OH-terminated SiO2(101) (α-cristobalite, single silanols, 4.9 OH nm⁻²), etch step (*NH)2(*O)SiF + H2O(g) → (*NH)2SiF(OH) + *OH (H2O breaking the Si-O back bond; NH in place of two of the site's O neighbours), cell area 1.63 nm² / transition-state theory on rev-vdW-DF2//r2SCAN+rVV10 (remark: r2SCAN+rVV10 missed its lab check on barriers) / log10 of the rate of crossing the barrier in s⁻¹ (from the gas at 1 Torr, per free site, 25 °C) -17.9 / log10 of the rate of crossing the barrier in s⁻¹ (from the gas at 1 Torr, per free site, 250 °C) -9.5 / log10 of the rate of crossing the barrier in s⁻¹ (from the gas at 1 Torr, per free site, 600 °C) -4.9 / log10 of the rate constant of crossing the barrier in s⁻¹ (from the adsorbed state, 25 °C) -17.5 / log10 of the rate constant of crossing the barrier in s⁻¹ (from the adsorbed state, 250 °C) -4.9 / log10 of the rate constant of crossing the barrier in s⁻¹ (from the adsorbed state, 600 °C) 1.8
otherwise H-saturated Si(001)(2×1), reaction H2O(g) → OH* + H* (dissociative adsorption) at the two atoms of one dimer (bare Si and bare Si), 2.36 nm² supercell / transition-state theory on r2SCAN+rVV10 (remark: this method missed its lab check on barriers) / log10 of the rate of crossing the barrier in s⁻¹ (from the gas at 1 Torr, per free site, 1000 °C) 4.8 / log10 of the rate constant of crossing the barrier in s⁻¹ (from the adsorbed state, 400 °C) 11.9 / log10 of the rate constant of crossing the barrier in s⁻¹ (from the adsorbed state, 600 °C) 12.0 / log10 of the rate constant of crossing the barrier in s⁻¹ (from the adsorbed state, 800 °C) 12.1 / log10 of the rate constant of crossing the barrier in s⁻¹ (from the adsorbed state, 1000 °C) 12.2
unpassivated clean GaAs(110) surface, reaction PH3(g) → PH2* + H* (dissociative adsorption; PH2 goes to the Ga atom and H to the As atom) at two top atoms that surface each other across a trough (bare Ga and bare As), 1.35 nm² supercell / transition-state theory on r2SCAN+rVV10 (remark: this method missed its lab check on barriers) / log10 of the rate of crossing the barrier in s⁻¹ (from the gas at 1 Torr, per free site, 400 °C) 3.3 / log10 of the rate of crossing the barrier in s⁻¹ (from the gas at 1 Torr, per free site, 550 °C) 3.2 / log10 of the rate of crossing the barrier in s⁻¹ (from the gas at 1 Torr, per free site, 700 °C) 3.1 / log10 of the rate constant of crossing the barrier in s⁻¹ (from the adsorbed state, 400 °C) 7.9 / log10 of the rate constant of crossing the barrier in s⁻¹ (from the adsorbed state, 550 °C) 8.7 / log10 of the rate constant of crossing the barrier in s⁻¹ (from the adsorbed state, 700 °C) 9.3
Cl-passivated Si(001)-(2×1), reaction SiH3(g) + Cl* → SiH3Cl(g) (abstraction by a radical) at a surface Ge atom next to Ge, 2.36 nm² supercell / transition-state theory on r2SCAN+rVV10 (remark: this method missed its lab check on barriers; a barrierless path may exist) / log10 of the rate of crossing the barrier in s⁻¹ (from the gas at 1 Torr, per free site, 400 °C) 4.4 / log10 of the rate of crossing the barrier in s⁻¹ (from the gas at 1 Torr, per free site, 600 °C) 4.4 / log10 of the rate of crossing the barrier in s⁻¹ (from the gas at 1 Torr, per free site, 800 °C) 4.4 / log10 of the rate of crossing the barrier in s⁻¹ (from the gas at 1 Torr, per free site, 1000 °C) 4.4
H-covered Ge(001)-2×1, reaction SiH4(g) + H* → SiH3* + H2(g) (exchange with a surface group; the molecule's Si atom gives one of its own H atoms to the leaving group, and takes the surface's) at a surface Ge atom, 2.56 nm² cell / transition-state theory on ωB97M-V//r2SCAN+rVV10 with a CCSD(T) cluster correction (remark: not checked against measurements) / log10 of the rate of crossing the barrier in s⁻¹ (from the gas at 1 Torr, per free site, 300 °C) -15.3 / log10 of the rate of crossing the barrier in s⁻¹ (from the gas at 1 Torr, per free site, 400 °C) -12.1 / log10 of the rate of crossing the barrier in s⁻¹ (from the gas at 1 Torr, per free site, 500 °C) -9.8 / log10 of the rate constant of crossing the barrier in s⁻¹ (from the adsorbed state, 300 °C) -8.4 / log10 of the rate constant of crossing the barrier in s⁻¹ (from the adsorbed state, 400 °C) -5.0 / log10 of the rate constant of crossing the barrier in s⁻¹ (from the adsorbed state, 500 °C) -2.6
hydroxylated monoclinic ZrO2(-111), with 4.5 bridging OH per nm², reaction O-Zr(NMe2)3* + H2O → O-Zr(NMe2)2(OH)* + HNMe2 (co-reactant's ligand exchange; following O-H* + Zr(NMe2)4 → O-Zr(NMe2)3* + HNMe2; the grafted Zr is bonded to two O of the surface), 1.33 nm² cell / transition-state theory on ωB97M-V//r2SCAN+rVV10 (remark: r2SCAN+rVV10 missed its lab check on barriers; a higher saddle may lie on the way; the barrier may be largely the molecule's release from another site) / log10 of the rate of crossing the barrier in s⁻¹ (from the gas at 1 Torr, per free site, 300 °C) 0.8 / log10 of the rate of crossing the barrier in s⁻¹ (from the gas at 1 Torr, per free site, 400 °C) 0.9 / log10 of the rate constant of crossing the barrier in s⁻¹ (from the adsorbed state, 100 °C) -4.4 / log10 of the rate constant of crossing the barrier in s⁻¹ (from the adsorbed state, 200 °C) -0.8 / log10 of the rate constant of crossing the barrier in s⁻¹ (from the adsorbed state, 300 °C) 1.5 / log10 of the rate constant of crossing the barrier in s⁻¹ (from the adsorbed state, 400 °C) 3.1
monolayer MoS2, with one top S in 16 missing, etch step SOCl2(g) → Cl (on 3 Mo) + SOCl (near the surface, with no covalent bond to it) (SOCl2 breaking its S-Cl bond), cell area 1.40 nm² / transition-state theory on r2SCAN+rVV10 (remark: not checked against measurements; the path was followed in a higher electronic state) / log10 of the rate of crossing the barrier in s⁻¹ (from the gas at 1 Torr, per free site, 25 °C) 3.1 / log10 of the rate of crossing the barrier in s⁻¹ (from the gas at 1 Torr, per free site, 250 °C) 2.2 / log10 of the rate of crossing the barrier in s⁻¹ (from the gas at 1 Torr, per free site, 600 °C) 2.0 / log10 of the rate constant of crossing the barrier in s⁻¹ (from the adsorbed state, 25 °C) 8.4 / log10 of the rate constant of crossing the barrier in s⁻¹ (from the adsorbed state, 250 °C) 10.0 / log10 of the rate constant of crossing the barrier in s⁻¹ (from the adsorbed state, 600 °C) 10.9
α-AlF3(01-12) with one added AlF3 unit, ligand transfer F* + HCl → Cl* + HF, which hands Cl to the added Al atom (originally bonded to 5 F), 1.92 nm² cell / transition-state theory on ωB97M-V//r2SCAN+rVV10 (remark: r2SCAN+rVV10 missed its lab check on barriers; a higher saddle may lie on the way; the barrier may be largely the molecule's release from another site) / log10 of the rate of crossing the barrier in s⁻¹ (from the gas at 1 Torr, per free site, 150 °C) -5.5 / log10 of the rate of crossing the barrier in s⁻¹ (from the gas at 1 Torr, per free site, 250 °C) -4.0 / log10 of the rate of crossing the barrier in s⁻¹ (from the gas at 1 Torr, per free site, 350 °C) -2.9 / log10 of the rate constant of crossing the barrier in s⁻¹ (from the adsorbed state, 150 °C) -5.2 / log10 of the rate constant of crossing the barrier in s⁻¹ (from the adsorbed state, 250 °C) -1.6 / log10 of the rate constant of crossing the barrier in s⁻¹ (from the adsorbed state, 350 °C) 0.9
zinc-blende ZnS(110), with one H2S for each top Zn, a third of them split into SH and H, reaction S-H* + HfCl4 → S-HfCl3* + HCl (first ligand exchange), 1.22 nm² supercell / transition-state theory on r2SCAN+rVV10 (remark: this method missed its lab check on barriers; the products lie above the transition state) / log10 of the rate of crossing the barrier in s⁻¹ (from the gas at 1 Torr, per free site, 200 °C) 3.8 / log10 of the rate of crossing the barrier in s⁻¹ (from the gas at 1 Torr, per free site, 300 °C) 3.4 / log10 of the rate of crossing the barrier in s⁻¹ (from the gas at 1 Torr, per free site, 400 °C) 3.1 / log10 of the rate constant of crossing the barrier in s⁻¹ (from the adsorbed state, 100 °C) 3.2 / log10 of the rate constant of crossing the barrier in s⁻¹ (from the adsorbed state, 200 °C) 5.3 / log10 of the rate constant of crossing the barrier in s⁻¹ (from the adsorbed state, 300 °C) 6.6
stepped 4H-SiC(0001) surface with bilayer steps, H-terminated except at the reaction site, reaction SiH2(g) + CH3* → CH2(SiH3)* (insertion in a surface bond) at a surface C atom at a step's edge, neighbouring C site occupied by H, cell area 2.62 nm² / transition-state theory on ωB97M-V//r2SCAN+rVV10 with a CCSD(T) cluster correction (remark: not checked against measurements; a structure isn't fully relaxed) / log10 of the rate of crossing the barrier in s⁻¹ (from the gas at 1 Torr, per free site, 1100 °C) 0.0 / log10 of the rate of crossing the barrier in s⁻¹ (from the gas at 1 Torr, per free site, 1350 °C) 0.5 / log10 of the rate of crossing the barrier in s⁻¹ (from the gas at 1 Torr, per free site, 1600 °C) 0.9
bare α-Al2O3(0001), etch step *Al + *OH + HCl(g) → *Al-Cl + H2O(g) (HCl turning OH into H2O; once the site has reacted with 1 HCl), 1.37 nm² cell / transition-state theory on RPBE//r2SCAN+rVV10 (remark: not checked against measurements; a barrierless path may exist; the barrier may be largely the molecule's release from another site; the products lie above the transition state) / log10 of the rate of crossing the barrier in s⁻¹ (from the gas at 1 Torr, per free site, 250 °C) 1.6 / log10 of the rate of crossing the barrier in s⁻¹ (from the gas at 1 Torr, per free site, 600 °C) 1.9 / log10 of the rate constant of crossing the barrier in s⁻¹ (from the adsorbed state, 25 °C) 4.6 / log10 of the rate constant of crossing the barrier in s⁻¹ (from the adsorbed state, 250 °C) 8.0 / log10 of the rate constant of crossing the barrier in s⁻¹ (from the adsorbed state, 600 °C) 9.7
β-Si3N4(0001) with NH2 at 6.0 × 10¹⁴ cm⁻² and NH at 6.0 × 10¹⁴ cm⁻², reaction N-SiH2(NEt2)* + N → N-SiH(NEt2)* + NH (hydrogen abstraction by a radical; following N-H* + SiH2(NEt2)2 → N-SiH2(NEt2)* + HNEt2; the grafted Si is bonded to one NH of the surface), cell area 1.50 nm² / transition-state theory on HSE06-D3(BJ)//r2SCAN+rVV10 (remark: not checked against measurements; the products lie above the transition state) / log10 of the rate of crossing the barrier in s⁻¹ (from the gas at 1 Torr, per free site, 100 °C) 2.6 / log10 of the rate of crossing the barrier in s⁻¹ (from the gas at 1 Torr, per free site, 200 °C) 3.1 / log10 of the rate of crossing the barrier in s⁻¹ (from the gas at 1 Torr, per free site, 300 °C) 3.4 / log10 of the rate of crossing the barrier in s⁻¹ (from the gas at 1 Torr, per free site, 400 °C) 3.7